Computed values

Calculations on Ba2 Cd3 Ge4 Mg1 in C222 with HSE06 hybrid DFT yield a formation energy of -0.4 eV/atom.

Calculations on Fe in Fm-3m with DFT-LDA (remark: doubtful) yield a Poisson's ratio (Hill average) of 0.258, a longitudinal speed of sound in a polycrystal of 7.953 km/s, a transverse speed of sound in a polycrystal of 4.542 km/s and an elastic Debye temperature of 706.5 K. In experiments on Fe (Im-3m), the longitudinal speed of sound is 5920 m/s (acoustic wave velocities). In experiments on Fe (cubic), the transverse speed of sound is 3.23 km/s (0 K). In experiments on Fe (α), the Poisson's ratio is 0.29 (298 K, isotropic solid). In experiments on Fe (α, Im-3m), the Debye temperature is 460 K (calorimetric, specific heat).